First-principles data

crystal, space group, functional, result
Y4OsCl4, C2/c, r2SCAN+rVV10, dNN(Y–Cl) 2.82 Å; dNN(Y–Os) 2.87 Å
Ca2CrNb2O8, P-1, hybrid DFT (HSE06), theoretical minimum vertical gap between the valence and conduction bands 2.84 eV
SrPt5As2, Immm, DFT (r2SCAN), worst-axis resistivity scaling figure of merit ρ0 × λ 20.1 ×10⁻¹⁶ Ω m²
Ti6GeC3, P21/m, DFT (r2SCAN), N(EF) 0.58 per eV per atom
Y2Sc, R3m, DFT (r2SCAN), "colour parameter L* 79; CIE a* 0.00; CIELAB yellow-blue coordinate b* 2; CIE 1976 a,b chroma 2"
La2PdZn, P2_1/m, DFT (r2SCAN), mean La Bader volume 26.0 Å3; mean Pd Bader volume 29.2 Å3; mean Zn Bader volume 25.5 Å3
Fe2Pd6Zn, Fmmm, DFT (r2SCAN), worst-axis resistivity scaling figure of merit ρ0 × λ 28.7 ×10⁻¹⁶ Ω m²
antiperovskite Sc3SnC, -, DFT (r2SCAN), Fermi-level density of states g(EF) in the presence of SOC 0.51 per eV per atom